First-principles data

Crystal & Space group & Method & Electron effective mass [m₀] \\
\hline
BaSrTl4Se4 & P2/m & N12 & 0.45 \\